DFT results

| compound | symmetry | case | theory | result | experiment |
|---|---|---|---|---|---|
| wurtzite GaSb | P63mc | - | AM05 | shear modulus (VRH average) 31.14 GPa; Hill-averaged Young's modulus 77.25 GPa; elastic stiffness constant C11 95.27 GPa; elastic stiffness constant C12 31.72 GPa; elastic stiffness constant C13 20.53 GPa; elastic stiffness constant C33 110.3 GPa | GaSb (F-43m): shear modulus 34 GPa (polycrystal, 298 K); GaSb (cubic, F-43m): Young's modulus 76 GPa (298 K) |
| Ni3PdSi4 | R3, No. 146 | - | MACE-MPA-0 (machine-learned potential) | shear modulus (VRH average) 51.36 GPa; Hill-averaged Young's modulus 140.4 GPa; elastic stiffness constant C11 244.4 GPa; elastic stiffness constant C12 134.3 GPa; elastic stiffness constant C13 145.6 GPa; elastic stiffness constant C33 242.4 GPa | - |
| InGaAlSb3 | P63mc | - | PET-OMat-S (machine-learned potential) | shear modulus (VRH average) 23.12 GPa; Hill-averaged Young's modulus 58.72 GPa; elastic stiffness constant C11 75.08 GPa; elastic stiffness constant C12 31.23 GPa; elastic stiffness constant C13 19.70 GPa; elastic stiffness constant C33 91.28 GPa | - |
| RuRhGa2 | Fm-3m | - | PET-OMAD-S (machine-learned potential) | shear modulus (VRH average) 94.11 GPa; Hill-averaged Young's modulus 244.4 GPa; elastic stiffness constant C11 321.6 GPa; elastic stiffness constant C12 142.8 GPa; elastic stiffness constant C44 97.38 GPa; ν_H 0.299 | - |
| NbScO4 | P21, No. 4 | fixed YNbO4 cell | PBEsol | shear modulus (VRH average) 62.12 GPa; Hill-averaged Young's modulus 155.5 GPa; ν_H 0.251; longitudinal wave velocity of the polycrystalline aggregate 6.277 km/s; aggregate shear-wave velocity V_S 3.618 km/s | - |
| GeCO4 | F-43m, No. 216 | - | PBE+U | shear modulus (VRH average) 15.81 GPa; Hill-averaged Young's modulus 45.81 GPa; elastic stiffness constant C11 168.6 GPa; elastic stiffness constant C12 140.1 GPa; elastic stiffness constant C44 16.94 GPa; ν_H 0.449 | - |
| MnCd3Se4 | Pmm2, No. 25 | - | MACE-MPA-0 (machine-learned potential) | shear modulus (VRH average) 12.97 GPa; Hill-averaged Young's modulus 35.24 GPa; highest Γ-point phonon frequency of the simulation cell 199.4 1/cm; ν_H 0.359; longitudinal wave velocity of the polycrystalline aggregate 3.420 km/s; aggregate shear-wave velocity V_S 1.606 km/s | - |
| defect pyrochlore AgSbO3 | - | - | r2SCAN | shear modulus (VRH average) 74.49 GPa; Hill-averaged Young's modulus 191.5 GPa; elastic stiffness constant C11 233.2 GPa; elastic stiffness constant C12 106.7 GPa; elastic stiffness constant C44 83.10 GPa | - |